rock-salt magnesium oxide, substitutional Os on the Mg site, total spin moment of 1 μB in the +1 charge state and 0 μB in the 0 charge state | HISS (remark: this method missed its lab check) | trap level E<sub>t</sub> − E<sub>v</sub> (1+/0) 4.21 eV | donor ionization energy (1+/0) 3.60 eV
α-cristobalite SiO<sub>2</sub>(101) with single silanols (one OH per surface Si) at 4.9 per nm², reaction O-La(C5H5)2* + O3 → O-La(C5H5)(C5H5O3)* (oxidant's insertion; following O-H* + LaCp3 → O-La(C5H5)2* + CpH; the grafted La is bonded to two O and two OH of the surface), 1.63 nm² surface cell | rev-vdW-DF2//r²SCAN+rVV10 (remark: not checked against measurements; other bonds change too) | reaction energy from separated reactants to product -0.66 eV
single O vacancy near where HfO<sub>2</sub> meets the Ga-terminated (001) face of GaAs, 5.7 Å into the amorphous HfO2 from interface 2, the lower cation-terminated (001) face of GaAs against HfO2, at a site bonded to 3 Hf, Fermi level at the VBM of GaAs, against O2 molecules | DFT-HSE06 (remark: one site in one model; not converged with the cell's size; not checked against measurements) | formation energy of the +1 charge state 3.74 eV
wurtzite aluminum nitride, substitutional Mo on the Al site, charge +2, spin 1/2, about Cs symmetry, nucleus: Al with 4 N at 1.85 to 1.95 Å, 3.17 Å from the atom with the most spin, mean of 2 alike | DFT-HSE06 (remark: the isotropic part lacks core polarization) | ²⁷Al principal hyperfine constant A<sub>ii</sub> (smallest in magnitude) 14.3 MHz | ²⁷Al principal hyperfine constant A<sub>ii</sub> (middle in magnitude) 14.8 MHz | largest-magnitude principal value of the ²⁷Al hyperfine tensor 19.3 MHz
pristine Ti(0001), surface Ti atom (bonded to H and 9 Ti, and to O of the adsorbate; 0.2 Å above the adsorbate-free surface's top heavy atom) beside reacted HCOOH (split into CHO2 (on Ti) and H (on Ti)), coverage 0.84 × 10¹⁴ cm⁻² | r²SCAN ΔSCF on r²SCAN+rVV10 geometries (remark: its lab check passed, but had no case like this; other products may be lower) | Ti 2p3/2 core-level binding energy (CLBE, Fermi-level reference, aligned to one measured peak) 454.01 eV | Ti 2p3/2 binding energy shift relative to the substrate peak 0.28 eV | Ti 2p3/2 CLS in the initial-state approximation, relative to the substrate peak 0.50 eV | core-hole screening contribution to the Ti 2p3/2 BE shift relative to the substrate signal -0.22 eV
the gas-phase dissociative ionization e⁻ + MgH(NiPr2) → MgH⁺ + NiPr2 + 2 e⁻ | r²SCAN-D4//ωB97X-D3(BJ) (remark: not checked against measurements) | thermochemical threshold E<sub>th</sub>(0 K) 9.92 eV
β-phase Si<sub>3</sub>N<sub>4</sub>(0001) at coverages of 6.0 NH<sub>2</sub> nm⁻² and 6.0 NH nm⁻², reaction N-H* + N-Mg(C5H5)* → (N)2Mg* + CpH (later ligand exchange; following N-H* + MgCp2 → N-Mg(C5H5)* + CpH; the grafted Mg is bonded to one N and two NH2 of the surface), 1.50 nm² supercell | HSE06-D3(BJ)//r²SCAN+rVV10 (remark: r2SCAN+rVV10 missed its lab check on barriers) | activation energy 1.61 eV | E(TS) − E(adsorbed products) 0.30 eV | overall activation energy (maximum energy increase from any state to any later state, including desorption) 1.94 eV
[Ti(H<sub>2</sub>O)<sub>6</sub>]³⁺ + C<sub>2</sub>H<sub>4</sub>O<sub>7</sub>P<sub>2</sub>⁴⁻ ⇌ [Ti(C<sub>2</sub>H<sub>5</sub>O<sub>7</sub>P<sub>2</sub>)(OH)(H<sub>2</sub>O)<sub>3</sub>]⁻ + 2 H<sub>2</sub>O (aq), ligand, in any protonation state: 1-hydroxyethane-1,1-diphosphonate | r²SCAN-D4/SMD//B3LYP-D4 with 12 explicit outer waters (remark: the same calculation in ωB97M-V/SMD missed its lab check; the method's mean absolute error on like measurements is 2.9 log units) | lg K for complex formation at 25 °C 21.7
bixbyite In2O3 (Ia-3), Mg on In's site next to Sn on In's site, charge +1, spin 1/2, on the In site with 6 O at a mean 2.18 Å and the In site with 6 O at a mean 2.19 Å, about C1 symmetry, nucleus: In with 6 O at 2.16 to 2.29 Å, 2.29 Å from the atom with the most spin | DFT-HSE06 (remark: the isotropic part lacks core polarization) | indium-115 isotropic HFC constant -58.1 MHz | ¹¹⁵In dipolar hyperfine coupling T (A∥ = A<sub>iso</sub> + 2T) -2.12 MHz
an extra Zn atom in amorphous Ni50Zr50, relaxed from the largest voids, mean over sites | PBEsol on r²SCAN geometries (remark: not checked against measurements; a learned potential made the glass) | solution energy with bulk zinc as the reference state 0.02 eV | insertion energy at the transition state of the easiest hop, with respect to bulk Zn 0.78 eV
diamond (carbon), substitutional Co, charge -2, spin 3/2, about Td symmetry, nucleus: Co with 4 C at 1.78 Å, part of the defect and with the most spin | PBEsol on HSE06 geometries (remark: not checked against measurements) | ⁵⁹Co NQCC 0.00 MHz
a-InGaZnO (In:Ga:Zn = 2:1:1), O atom (neighbours Zn at 2.04 Å (which has 4 O), Zn at 2.10 Å (4 O), In at 2.15 Å (5 O), In at 2.16 Å (5 O); 3.14 Å from the defect) at an O vacancy with one H 2.0 Å away (charge 0; as H on metal; the missing O was bonded to 2 In and 2 Zn; the metals nearest to the vacant site are In at 2.1 Å, In at 2.2 Å, Zn at 2.2 Å, Zn at 2.4 Å and Zn at 3.4 Å) | LAK on r²SCAN geometries (remark: a learned potential made the glass; it may ionize in a larger cell; this form is never the stable one in HSE06) | s-channel spin population in the atom's projector augmented-wave sphere 0.006 electrons | α minus β p-electron population in the atom's PAW sphere 0.042 electrons
Si-N bond breaking by acid hydrolysis (H<sub>3</sub>O⁺, aqueous) in the SiF<sub>3</sub>-NHSi(CH<sub>3</sub>)<sub>3</sub> cluster model of SiCN, explicit solvation by 3 further H2O, 1 mol dm⁻³ etchant, by an associative mechanism | LC-ωPBE-D3(BJ)/SMD//B3LYP-D4 (remark: this method missed its lab check; the change with temperature is unreliable; probably too high, as the hydronium must stay beside the bond; ωB97M-V's Si-N barriers are far below those from measured etch rates) | base-10 logarithm of the per-bond Eyring rate in s⁻¹ at 80 °C and an etchant concentration of 1 mol L⁻¹ 3.2 | base-10 logarithm of the per-bond Eyring rate in s⁻¹ at 160 °C and an etchant concentration of 1 mol L⁻¹ 3.1
bare Ru(0001) surface, band of the skeletal bend at N bonded to two C, Ru and Ta (mixed with the skeletal bend at Ta bonded to four N and three Ru; the lower in wavenumber of 2 such; 3 modes per cell) at the reacting site after the step Ta(NMe2)5 → Ta(NMe2)4* + NMe2*, cell area 1.0 nm² | DFT-PBEsol (remark: not checked against measurements; another conformer than in r2SCAN+rVV10; the product may have lower forms) | surface-normal component of the infrared intensity per cell 3.1 km/mol
amorphous Ga-Zn-O with Ga:Zn = 1:2, Zn atom (bonded to 2 O and 2 H; to 3 O without the defect; 1.55 Å from the defect) at an O vacancy holding two H (charge 0; as two H on metals; the missing O was bonded to 4 Zn; nearest metals Zn at 1.6 Å, Zn at 1.8 Å, Zn at 2.3 Å, Zn at 2.6 Å and Zn at 3.4 Å) | HSE06 on r²SCAN geometries (remark: such values missed their lab check; a learned potential made the glass; the sign means little, as η is near 1) | C_Q(⁶⁷Zn) 15.5 MHz
amorphous Ga-Zn-O with Ga:Zn = 5:1, O atom (bonded to 3 Ga; 2.19 Å from the defect) at an O vacancy (charge +2; the missing O was bonded to 3 Ga; nearest metals Ga at 2.0 Å, Ga at 2.2 Å, Ga at 2.2 Å, Ga at 3.1 Å and Ga at 3.6 Å) | DFT-r2SCAN (remark: such values missed their lab check; a learned potential made the glass) | ¹⁷O quadrupole coupling constant (C_Q) 6.37 MHz | quadrupolar asymmetry parameter η<sub>Q</sub> 0.31
amorphous Ga-Zn oxide (Ga:Zn = 1:1), O atom (bonded to 2 Ga and 1 Zn; 3.14 Å from the defect) at interstitial H (charge +1; as a hydroxyl; nearest metals Zn at 2.5 Å, Ga at 2.5 Å, Ga at 2.5 Å, Ga at 2.6 Å and Zn at 2.8 Å) | HSE06 on r²SCAN geometries (remark: such values missed their lab check; a learned potential made the glass; includes a lasting rearrangement of the glass) | ¹⁷O quadrupole coupling constant (C_Q) 5.30 MHz
monoclinic HfO2 (P21/c), Sn on Hf's site next to interstitial O, charge -1, spin 1/2, about C1 symmetry, nucleus: Hf with 8 O at 2.06 to 2.32 Å, 2.1 Å from the atom with the most spin | PBEsol on HSE06 geometries (remark: this charge is never the stable one; the isotropic part lacks core polarization) | ¹⁷⁷Hf Fermi contact hyperfine interaction -20.8 MHz | dipolar ¹⁷⁷Hf hyperfine coupling constant T (A∥ = a<sub>iso</sub> + 2T) -0.50 MHz
a-InGaZnO (In:Ga:Zn = 2:1:2), O atom (bonded to 2 In, 1 Ga and 1 Zn; 2.64 Å from the defect) at an O vacancy (charge 0; the missing O was bonded to 2 In and 2 Ga; nearest metals In at 1.9 Å, Ga at 2.1 Å, Ga at 2.2 Å, In at 2.4 Å and Zn at 2.9 Å) | LAK on r²SCAN geometries (remark: such values missed their lab check; a learned potential made the glass; it may ionize in a larger cell; the sign means little, as η is near 1) | ¹⁷O quadrupole coupling constant (C_Q) -1.85 MHz
zinc-blende ZnS (F-43m), diffusion of interstitial B, path: the lowest for long-range travel, charge -1 | DFT-HSE06 (remark: a rival form or path lies close; not checked against measurements) | lowest principal component of the activation elastic dipole tensor, transition state minus the orientation average of the ground state (positive if the crystal expands) -6.8 eV | middle principal value of the elastic dipole difference between the transition state and the orientational average of the ground state, positive for expansion -1.1 eV | largest principal value of the saddle-point elastic dipole tensor relative to the orientationally averaged ground-state dipole tensor (positive for lattice expansion) 6.3 eV
amorphous InGaZnO4 with 6.9 OH per nm², band of the symmetric C-H stretch of CH3 bonded to Si (3 modes per cell) at the reacting site after the step O-H* + SiMe3(NMe2) → O-SiMe3* + HNMe2, 1.2 nm² cell | DFT-PBEsol (remark: not checked against measurements; one small patch, and a learned potential made the glass; the product may have lower forms) | surface-normal component of the infrared intensity per cell 4.1 km/mol
zirconium silicate (I4<sub>1</sub>/amd), substitutional F on the O site next to an O vacancy, charge -2, spin 1/2, about Cs symmetry, nucleus: O with 1 Si at 1.63 Å and 2 Zr at 2.06 to 2.34 Å, 2.34 Å from the atom with the most spin, mean of 2 alike | DFT-HSE06 | ¹⁷O principal hyperfine coupling constant (smallest in magnitude) 1.59 MHz | ¹⁷O A-tensor eigenvalue of intermediate magnitude 1.69 MHz | oxygen-17 hyperfine interaction tensor eigenvalue farthest from zero -5.00 MHz | A<sub>iso</sub>^core(¹⁷O) 1.21 MHz
zinc-blende gallium phosphide, substitutional Nb on the Ga site, charge +1, spin 1/2, about D2d symmetry, nucleus: Ga with 4 P at 2.36 Å, 7.72 Å from the atom with the most spin, mean of 8 alike | DD-PBE0 on HSE06 geometries (remark: the isotropic part lacks core polarization) | A<sub>iso</sub>(⁶⁹Ga) 3.79 MHz | anisotropic part (A∥ − a<sub>iso</sub>)/2 of the ⁶⁹Ga hyperfine interaction 0.24 MHz
amorphous Ga-Zn-O with Ga:Zn = 2:1, O atom (neighbours Ga at 1.80 Å (which has 4 O), Ga at 1.81 Å (4 O), Zn at 1.94 Å (4 O); 2.79 Å from the defect) at an O vacancy (charge +2; the missing O was bonded to 2 Ga and 1 Zn; nearest metals Zn at 2.2 Å, Ga at 2.7 Å, Ga at 3.3 Å, Ga at 3.5 Å and Zn at 3.5 Å) | LAK with a full core hole on r²SCAN geometries (remark: such values missed their lab check; a learned potential made the glass) | E<sub>onset</sub>(with defect) − E<sub>onset</sub>(without defect) for the same atom's O K-edge absorption -0.11 eV | O K-edge XANES centroid shift (same atom, with defect minus without) 0.03 eV